When tetragonal Rb3TcO4 (space group I-42m) (under uniaxial strain of -1% in the [100] direction) is calculated with HLE17, the electron effective mass m* is 2.76 m₀.